Task: estimate the r²SCAN result for Hf4C2As (space group Cmcm, no. 63).
Answer: absorption cross section per unit volume of a small sphere in water from 400 to 700 nm 15 μm²/μm³ and absorption cross section per unit volume of a small sphere in water from 700 to 1350 nm 5.5 μm²/μm³